First-principles data

Q: What does r2SCAN meta-GGA give for a neutral Y vacancy in Y2Ir4Ge3Si [P-4m2] (40-atom cell)?
A: The mean radial displacement of the defect's first coordination shell (positive outward) is -0.009 Å and the largest atomic shift in the host crystal is 0.056 Å.

Task: estimate the DFT (PBEsol) result for TiCs2Br5I [I4mm] (remark: doubtful).
Answer: effective mass of electrons 1.77 m_e

Task: estimate the r2SCAN meta-GGA result for Ni substituting for Ge in MgGeP2 [I-42d] (1 in 8).
Answer: substitution energy E_sub 1.73 eV

Q: What does WC give for lead at the silver position in L12 AgPt3 [Pm-3m] (doped with 12.5% lead)?
A: The near-Fermi-level density of states (DOS, window half-width ≈ 0.4 eV) is 0.899 states/eV per atom.

Task: estimate the HSE06 hybrid DFT result for hafnium at the zirconium position (8-fold site) in Ga3Zr5 [P6_3/mcm] (1 in every 20 substituted).
Answer: substitution energy E_sub 0.08 eV

Q: What does SevenNet-0 (machine-learned potential) give for Sc8As3PSe4 [R-3m]?
A: The elastic modulus C44 is 37.69 GPa, the highest zone-center phonon frequency of the computed cell is 258.8 1/cm, the ΔH_mix relative to Sc2AsSe (R-3m) and Sc2PSe (R-3m) is -0.755 meV atom⁻¹, the VRH Poisson's ratio is 0.313, the aggregate compressional wave velocity VP is 5.032 km s⁻¹ and the transverse wave speed cT in a polycrystalline solid is 2.623 km s⁻¹.

Task: estimate the r2SCAN0 result for ordered InTe0.5Se0.5 [Cm].
Answer: theoretical largest spacing between adjacent energy levels near the Fermi level 1.711 eV and theoretical energy gap between occupied and unoccupied states 1.711 eV

Q: What does DFT (PBEsol) give for the neutral molybdenum self-interstitial in MoSiC2 [R3m] (calculated in a cell of 32 atoms)?
A: The near-Fermi-level density of states (DOS, window half-width ≈ 0.4 eV) is 0.340 states/eV per atom.

Task: estimate the r2SCAN meta-GGA result for the neutral sulfur self-interstitial in Zn2CdS3 [R3m] (24-atom supercell, elemental reference states).
Answer: formation energy E_f 1.86 eV

Task: estimate the SCAN result for platinum at the hafnium position (12-fold site) in Hf5Te4 [I4/m] (doped with 10% platinum).
Answer: near-Fermi-level density of states (DOS, window half-width ≈ 0.4 eV) 0.541 states/eV per atom

Q: What does DFT (PBEsol) give for a neutral titanium monovacancy (site 1 of 2) in Ti2HfSiO8 [P2] (24-atom supercell, elemental reference states)?
A: The formation energy E_f is 14.65 eV.

Q: What does r2SCAN meta-GGA give for Al6Pt4Ca [P-6m2]?
A: The near-Fermi-level density of states (DOS, window half-width ≈ 0.4 eV) is 0.338 states/eV per atom.

Q: What does DFT-LDA give for Ga3NPAs [Imm2] (remark: doubtful: it includes the strain energy of another functional's geometry)?
A: The formation energy from the elements is -0.25 eV per atom.

Q: What does HSE06 hybrid DFT give for the (100) surface plane of Zn2Hg2CdTe5 [C2] (20.0 Å thick film)?
A: The theoretical Eg is 1.50 eV.

Q: What does LDA (VWN) give for indium at the titanium position in 1T-TiTe2 (1 in every 9 substituted)?
A: The near-Fermi-level density of states (DOS, window half-width ≈ 0.4 eV) is 0.564 states/eV per atom.

Task: estimate the DFT (PBEsol) result for a neutral cadmium monovacancy (site 3 of 3) in Zn4Cd3Te7 [R3m] (42-atom supercell, elemental reference states).
Answer: formation energy E_f 2.07 eV